HISS run on baddeleyite-type HfO2, N(O)-V(O) complex, O sites with 4 Hf ligands, mean bond length 2.20 Å, and 3 Hf ligands, mean bond length 2.08 Å, net spin moment 0 μB when the charge is +1 and 1 μB when it is 0 (remark: such values missed their lab check) finished: Franck–Condon energy EFC in final charge state +1, from the ground-state geometry of initial charge state 0 = 1.28 eV, dimensionless Huang–Rhys coupling constant S for the defect relaxing in charge state +1 from its charge 0 geometry = 41, effective vibrational quantum ħΩ at charge +1 along the generalized coordinate Q between charge states +1 and 0 = 26 meV, Franck–Condon energy EFC in final charge state 0, from the ground-state geometry of initial charge state +1 = 1.24 eV, dimensionless Huang–Rhys coupling constant S for the defect relaxing in charge state 0 from its charge +1 geometry = 39, effective vibrational quantum ħΩ at charge 0 along the generalized coordinate Q between charge states +1 and 0 = 26 meV